HSE06 gives AgZnSiO2(BO3) in P65 a calculated Eg^dir of 3.63 eV.
r2SCAN predicts that orthorhombic BaPrAlO4 in P212121 has a bulk elastic modulus of 118 GPa.
r²SCAN+rVV10 predicts that rhombohedral NaSr2Zr4Zn12 in R3m has a V/N of 20.8 Å3/atom.
r2SCAN predicts that monoclinic CuNbF8 in P2/c has a formation energy from the elements of -2.64 eV/atom.
r²SCAN+U+rVV10 predicts that the (121) surface of BaCu3O4 in Cmmm has a surface energy per unit area of 1.05 J/m^2.
r²SCAN+rVV10, against HSE06's band edges gives substitutional Li on the Be site in wurtzite beryllium monosulfide an acceptor CTL w.r.t. VBM of 0.51 eV, a deepest defect level measured from the nearest band edge of 0.51 eV, a defect PL peak position of 3.77 eV and a classical energy barrier to non-radiative capture at the defect of 10.27 eV.
r2SCAN predicts that the (100) surface of ZrNbC2 in I41/amd has a surface energy per unit area of 1.54 J/m^2.
r²SCAN+rVV10 predicts that monoclinic BaCuInS3 in Cm has a bulk elastic modulus of 53 GPa.
the study of a defect in DD-RSH-CAM (with r²SCAN's lattice and size correction) predicts that H in an interstitial position in tetragonal CuAlI4 in I-4 has an EC − ED (DD-RSH-CAM) of 3.02 eV, an acceptor charge transition level (CTL) of the defect above EV in DD-RSH-CAM of 2.58 eV, a deepest defect level from the nearest band edge (DD-RSH-CAM) of 2.58 eV and a DD-RSH-CAM formation energy of H_i⁺ at the VBM referenced to H2 gas of 0.00 eV.
r2SCAN predicts that TiMoTc2 in Fm-3m has a shear modulus of 128 GPa and a Young's modulus of 331 GPa.
r²SCAN+rVV10 predicts that a (01-18)-oriented surface of rhombohedral LaPaC2 in R-3m has a surface energy per unit area of 1.41 J/m^2.
r²SCAN+rVV10 gives orthorhombic AcBiO2Te in Cmcm an Eb (hydrogenic donor) of 11.8 meV, an effective donor Bohr radius aD of 20.7 Å and a total (electronic + ionic) dielectric constant ε0 for screening of a point charge of 28.4.